Computed values

## calcium monoaluminate (space group P2_1/m, #11), Ag substituting for Al (site 2 of 2), substituted fraction x = 1/8
DSH results
remark: doubtful
theoretical widest gap near the Fermi level: 4.380 eV

## Rh5NiAl4(110) surface (space group P4/mmm, #123), film thickness 6.3 Å
DFT (PBEsol) results
density of states within about 0.2 eV of the Fermi level: 0.748 states/eV per atom
spin polarisation near the Fermi level: -21.89 %
largest spin moment on one atom: 0.931 μB